Crystal & Symmetry & Functional & Result \\
\hline
Ni$_{3}$InSnS$_{2}$ & R-3m & phonons alone in r2SCAN, at 300 K & mean free path of conduction electrons at room temperature with the r2SCAN meta-GGA 7.2 nm \\
Pb$_{2}$GaNbO$_{6}$ & Cm & r²SCAN & net magnetization 0.00 μB/atom \\
MgMoTe2Br2 & P3m1 & r²SCAN & m*$_{DOS}$,e 2.12 m_e; lightest principal electron mass 0.53 m_e; energy of the next band above the CBM at the same k-point, relative to the CBM 1.23 eV; density of states effective mass of holes m$_{dh}$ 2.42 m_e; lowest hole effective mass in any crystal direction 0.71 m_e; m$_{h}$* along the heaviest direction 29.88 m_e \\
RbGeBr$_{3}$ (rubidium germanium bromide) & R3m & r2SCAN+rVV10 & m*$_{DOS}$,e 0.30 m_e; lightest principal electron mass 0.22 m_e; electron effective mass in the heaviest direction 0.35 m_e; energy of the next band above the CBM at the same k-point, relative to the CBM 0.11 eV; density of states effective mass of holes m$_{dh}$ 0.10 m_e; lowest hole effective mass in any crystal direction 0.10 m_e \\